First-principles data

- gas-phase silylation MoO2(acac)2 + SiH4 → MoO2(SiH3)(acac) + Hacac, Hacac: acetylacetone (enol), acac: acetylacetonate: transition-state theory with Eckart tunneling on PBE0-D3(BJ)//ωB97X-D3(BJ) (ωB97X-V for some structures) (remark: not checked against measurements) log₁₀ of the second-order rate constant (cm³ molecule⁻¹ s⁻¹) in the infinite-pressure limit at 100 °C -38.2, log₁₀ of the second-order rate constant (cm³ molecule⁻¹ s⁻¹) in the infinite-pressure limit at 200 °C -33.0, log₁₀ of the second-order rate constant (cm³ molecule⁻¹ s⁻¹) in the infinite-pressure limit at 300 °C -29.5, log₁₀ of the second-order rate constant (cm³ molecule⁻¹ s⁻¹) in the infinite-pressure limit at 400 °C -27.1